DFT results

1. W(110) with 8.0 F/nm² on the terrace, etch step *WF4 + *F → WF5(g) (the W is an adatom, and takes F from the terrace), surface unit cell of 1.13 nm²: rev-vdW-DF2//r2SCAN+rVV10 (remark: not checked against measurements; a higher saddle may lie on the way) Ea 0.83 eV, transition-state energy relative to the adsorbed products 0.20 eV
2. amorphous SiO2 with 4.1 OH per nm², reaction O-[C4H12NSi]* + AlMe3 → O-AlMe2* + [C4H12NSi]Me (AlMe3 = trimethylaluminium) at a full inhibitor layer of bis(dimethylamino)dimethylsilane (bound by SiMe2(NMe2)2 + H* → SiC4H12N* + C2H7N; 2.1 per nm²), less one molecule per cell,, 1.45 nm² cell, gas at 10 Pa: transition-state theory on ωB97M-V//r2SCAN+rVV10 (remark: not checked against measurements; one patch of a glass that a learned potential made; the reference layer relaxed to a lower form; the slab has a lower form; with estimated vibrations) log10 of the net turnover frequency in s⁻¹ at 150 °C, neglecting competing reactions -12.2, log10 of the net turnover frequency in s⁻¹ at 250 °C, neglecting competing reactions -9.7, log10 of the net turnover frequency in s⁻¹ at 350 °C, neglecting competing reactions -8.1
3. cubic Cu [Fm-3m, #225], Al_Cu–Ru_Cu defect pair, supercell, N_sites = 108: PBEsol on rescaled r2SCAN geometries (remark: the same calculation in r2SCAN missed its lab check on indium's pairs in Cu and Ag) binding energy of the lowest-energy configuration found (positive = attractive) 0.246 eV
4. gas-phase WH4 fragmenting into WH3 and atomic hydrogen: B2GP-PLYP-D3(BJ)//ωB97X-D3(BJ) (remark: not checked against measurements) bond dissociation energy D_0 2.89 eV
5. orthorhombic (oIII, Pca2_1) Hf0.75Zr0.25O2 with 4.69% of its oxygen sites left vacant without charge compensation, stress-free, Hf24Zr8O61 SQS supercell, one configuration: r2SCAN+rVV10 (remark: not checked against measurements) one third of the trace of the static dielectric tensor at fixed strain 22.8, average ion-clamped dielectric constant ε∞ 5.52, static dielectric constant along the long a axis at fixed strain 19.8, ε22(0), electronic plus ionic, at fixed strain 24.3, static dielectric constant along the polar c axis at fixed strain 24.3
6. hydroxylated m-HfO2(-111) with terminal and bridging OH coverages of 2.3 and 2.3 nm⁻², C atom (bonded to 3 H and Si; one of 3 alike) of intact adsorbed SiMe3(OMe), 0.76 nm⁻² coverage: r2SCAN ΔSCF on r2SCAN+rVV10 geometries (remark: its lab check passed, but had no case like this; at best metastable, as a reacted form is lower) C 1s core-level binding energy (CLBE, from the surface's pre-adsorption vacuum level, aligned to one measured peak) 289.86 eV
7. free pair of neutral boron and niobium atoms, lowest electronic state found, unrestricted calculation: scalar-relativistic r2SCAN Nα − Nβ at R = 0.4 Å 2, Nα − Nβ at R = 0.45 Å 2, Nα − Nβ at R = 0.5 Å 2, Nα − Nβ at R = 0.6 Å 2, Nα − Nβ at R = 1 Å 2, Nα − Nβ at R = 1.1 Å 2
8. bare Rh(111), O atom (bonded to Ru) of intact adsorbed RuO4, coverage 1.01 per nm²: r2SCAN ΔSCF on r2SCAN+rVV10 geometries (remark: its lab check passed, but had no case like this; partly dissociated, with a bond stretched by over 18%; at best metastable, as a reacted form is lower) oxygen 1s electron binding energy below the Fermi level after calibration against a single experimental peak 529.50 eV
9. pristine AlN(10-10), F atom (in F4W; bonded to W; F-W 1.87 Å) of reacted WF6 (split into F4W (on Al and N) and 2 × F (on Al)), 1.08 nm⁻² coverage: PBEsol ΔSCF on r2SCAN+rVV10 geometries (remark: its lab check passed, but had no case like this; other products may be lower) F 1s core-level binding energy (CLBE, from the surface's pre-adsorption vacuum level, aligned to one measured peak) 689.08 eV
10. Si, Al_Si-C_i pair, charge 0, C2v symmetry, local vibrational mode: the 3rd highest of 3: RPBE at r2SCAN's lattice ω_harm (64-site cell, 1 k-point) 526 cm^-1
11. free pair of neutral lithium and palladium atoms, pair potential normalized to the Coulomb repulsion of the bare nuclei, lowest electronic state obtained: scalar-relativistic r2SCAN (remark: not checked against measurements) screening function φ(0.1 Å) 0.468, screening function φ(0.125 Å) 0.403, screening function φ(0.15 Å) 0.351, screening function φ(0.2 Å) 0.275, screening function φ(0.25 Å) 0.223, screening function φ(0.3 Å) 0.180
12. monoclinic Al8Mo3 [C2/m, #12], Al excess of 0.2 at.%, monoclinic cell setting with β = 101°: RPBE + transition-state theory with r2SCAN vibrations (remark: the same calculation in r2SCAN missed its lab check on diffusion in compounds; a lower path may exist) activation energy for net-transport (non-tracer) diffusion of Al along the c axis at 300 °C 3.45 eV, log10 D_Al (cm²/s) at 100 °C, ∥ c, net transport, not tracer -47.6, log10 D_Al (cm²/s) at 300 °C, ∥ c, net transport, not tracer -31.3, log10 D_Al (cm²/s) at 400 °C, ∥ c, net transport, not tracer -26.8
13. monoclinic InGaZnO4 [P2/m, #10], point defect Os_Ga, Ga and Zn ordered in rows, charge +3, spin 1, about Cs symmetry, nucleus: O with 1 Os at 1.80 Å, 1 Ga at 2.10 Å and 1 Zn at 2.19 Å, 1.8 Å from the atom with the most spin, mean of 2 alike: PBEsol on HSE06 geometries ¹⁷O isotropic hyperfine coupling constant -3.72 MHz, axial component of the ¹⁷O hyperfine tensor, (A∥ − A_iso)/2 -13.1 MHz, ¹⁷O quadrupole coupling constant 6.00 MHz, site spin magnetisation (Voronoi-cell integration) 0.161 electrons
14. β-Si3N4(0001) with 6.0 × 10¹⁴ NH2/cm² and 6.0 × 10¹⁴ NH/cm², etch step (*N)2SnF2 + HCl(g) → (*N)SnClF2 + *NH (HCl breaking the Sn-N back bond; once the site has reacted with 1 HF; Sn in place of the reacting Si atom; the site also has a dative bond to *NH2), 1.50 nm² supercell: rev-vdW-DF2//r2SCAN+rVV10 (remark: not checked against measurements; other bonds change too) reaction energy from separated reactants to product at the most favorable site found -1.22 eV
15. cubic diamond (C), point defect Fe_C, neutral charge state, defect density 1×10²⁰ cm⁻³: PBEsol (partly with r2SCAN force constants) + T-matrix and Boltzmann transport (remark: the same calculation in r2SCAN missed its lab check; from a small supercell, whose images affect the defect strongly) lattice thermal conductivity reduction at room temperature 73 %, additional thermal resistivity at room temperature 1.2 m K/kW
16. gaseous AlC4H13N2 in the saturated vapor over solid Al2(C2H7N2)2(Me)4 (C2H7N2 has SMILES CN(C)[NH-]), molecular crystal, P-1, Z = 1 per primitive cell, hypothetical packing taken from the Ga analogue: rev-vdW-DF2 (remark: this method missed its lab check on differences between like compounds; melting and decomposition are ignored; this method overstates metal-organics' vapor pressures, on average over tenfold; a very soft mode may overstate the entropy and pressure; this functional's sublimation energies depend on the pseudopotentials) equilibrium mole fraction at the temperature corresponding to a vapor pressure of 1 mmHg 3.8e-09
17. adsorbate-free Ru (0001) facet, surface Ru atom (bonded to 9 Ru, and to Mo of the adsorbate; level with the adsorbate-free surface's top heavy atom) beside the adsorbed product of the step MoO2Cl2 → MoO2Cl* + Cl*, 0.99 nm⁻² coverage: r2SCAN ΔSCF on r2SCAN+rVV10 geometries (remark: its lab check passed, but had no case like this; the product may have lower forms) ruthenium 3d5/2 electron binding energy below the Fermi level after calibration against a single experimental peak 279.74 eV, Ru 3d5/2 relative binding energy (substrate line set to zero) -0.26 eV, initial-state contribution to the Ru 3d5/2 core-level shift relative to the substrate peak -0.26 eV, final-state relaxation term in BE(Ru 3d5/2) − BE(substrate Ru 3d5/2) 0.00 eV
18. free pair of neutral copper and palladium atoms, state: lowest found, energy reference: free atoms: scalar-relativistic LDA (remark: not checked against measurements) interatomic potential at 0.7 Å 586.3 eV, interatomic potential at 0.8 Å 345.1 eV, interatomic potential at 0.9 Å 211.5 eV, interatomic potential at 1 Å 131.4 eV, interatomic potential at 1.1 Å 81.62 eV, interatomic potential at 1.2 Å 50.38 eV
19. tetragonal MoSi2 [I4/mmm, #139], freestanding 0.78-nm-thick (001)-oriented thin film, 6-atomic-layer slab, Si-terminated on both sides, unrelaxed spacing of 1.29 Å to the subsurface Mo layer, ordered O adlayer of 9.7 atoms/nm² on the top surface: PBEsol on rescaled r2SCAN geometries (remark: not checked against measurements; partly reconstructed from the ideal cut) surface binding energy per adsorbed O atom with respect to ½ O2 (negative if favourable, not ZPE-corrected) -3.03 eV
20. slab model of the cubic ZrO2 (100) surface (Fm-3m, free-standing, 8 cation layers), adsorbates: none, symmetry: constrained: LDA on r2SCAN+rVV10 geometries (remark: not checked against measurements; keeps its phase only while its symmetry is held) surface formation energy (mean of both faces) 2.51 J/m^2, relative energy ΔE referenced to monoclinic P21/c bulk 600.3 meV per cation, magnitude of the vacuum-level offset between the two faces 0.00 eV
21. reaction MoFCl5(g) + e⁻ → MoFCl4(g) + Cl⁻(g): B2GP-PLYP-D3(BJ)//ωB97X-D3(BJ) (remark: not checked against measurements) 0 K thermochemical threshold energy -1.88 eV
22. gas-phase dissociative ionization e⁻ + Se(NH2)(OiPr) → Se(OiPr)⁺ + NH2 + 2 e⁻: B2GP-PLYP-D3(BJ)//ωB97X-D3(BJ) (remark: not checked against measurements) 0 K thermochemical threshold energy 10.79 eV
23. gaseous PhOMe, name: anisole: ωB97M-V//ωB97X-D3(BJ) IE_v 8.32 eV, AIE 8.07 eV
24. amorphous multicomponent oxide with In, Ga and Zn cations in a mole ratio of 10:1:1, In atom (bonded to 6 O; to 5 O without the defect; 2.58 Å from the defect) at interstitial H (charge +1; as a hydroxyl; nearest metals In at 2.5 Å, In at 2.6 Å, In at 2.6 Å, In at 2.9 Å and In at 3.1 Å): LAK on r2SCAN geometries (remark: such values missed their lab check, which had only other elements; a learned potential made the glass) ¹¹⁵In quadrupolar coupling constant C_Q 172 MHz
25. gaseous BaCl2, name: barium dichloride: ωB97M-V without VV10//ωB97X-D3(BJ) dipole moment 6.86 D
26. a-Si3N4 (4.3 NH2/nm², 4.3 NH/nm²) vs. a-SiO2 (4.1 OH/nm²), initial uptake of dicarbonyl(methylcyclopentadienyl)(nitrosyl)molybdenum with no inhibitor, precursor supplied at 10 Pa: transition-state theory on optB88-vdW//r2SCAN+rVV10 (no better than guessing on published processes) (remark: r2SCAN+rVV10 missed its lab check on sticking probabilities; first steps on ideal surfaces, not a film's selectivity; one patch of a glass that a learned potential made; the slab has a lower form; this approach missed its lab check on selectivity) log10[uptake rate on Si3N4 / uptake rate on SiO2] at 250 °C 1.0, log10[uptake rate on Si3N4 / uptake rate on SiO2] at 350 °C 0.7
27. amorphous multicomponent oxide with In, Ga and Zn cations in a mole ratio of 2:1:2, Zn atom (bonded to 4 O; 3.59 Å from the defect) at an O vacancy holding one H (charge +1; as H on metal; the missing O was bonded to 3 In and 1 Ga; nearest metals Ga at 1.9 Å, In at 2.2 Å, In at 2.4 Å, In at 2.5 Å and Ga at 3.4 Å): DFT (r2SCAN) (remark: such values missed their lab check; a learned potential made the glass) nuclear quadrupole coupling constant C_Q of ⁶⁷Zn 23.4 MHz, ηQ 0.15
28. hexagonal Ti [P6_3/mmc, #194], H interstitial at a prismatic ⟨a⟩ edge dislocation, 1/3⟨11-20⟩(1-100) slip system, line direction ξ = [0001], 1 defect per 9.2 Å of line length: DFT (PBEsol) bulk value of the shortest H bond length 2.07 Å, Löwdin atomic charge on H (bulk) -0.23 e
29. the gas-phase dissociative ionization e⁻ + InMe(dmp) → InMe + dmp⁺ (rearranged) + 2 e⁻, dmp: 3-dimethylaminopropyl: PBE0-D3(BJ)//ωB97X-D3(BJ) (remark: not checked against measurements) 0 K thermochemical threshold energy 6.53 eV
30. interstitial H near the interface of SiO2 on Si(111), 0.1 Å into the amorphous SiO2 from interface 2, bonded to 2 Si at charge +1, bonded to 1 Si at charge -1: TASK (remark: one site in one model; a metastable level in HSE06; the same calculation in HSE06 missed its lab check) Et − Ev (+1/0), Si 0.71 eV, Et − Ev (0/-1), Si 0.61 eV
31. tetragonal Sc2RuIn [P4/mmm, #123], (001) surface orientation, [100] transport direction, no grain boundaries, purely diffuse surface scattering: r2SCAN + a Boltzmann size-effect model (remark: not checked against measurements; its bulk resistivity comes from a calculation that missed its lab check) line resistivity at 295 K (5 nm CD, aspect ratio 1) 36.8 uOhm cm, line resistivity at 295 K (10 nm CD, aspect ratio 1) 28.3 uOhm cm, line resistivity at 295 K (20 nm CD, aspect ratio 1) 23.4 uOhm cm
32. gas-phase reaction Bi(vinyl)Cl2 → BiCl2 + vinyl: r2SCAN-D4//PBE0-D3(BJ) (remark: not checked against measurements) bond dissociation energy at 298 K (as an enthalpy) 216.0 kJ mol⁻¹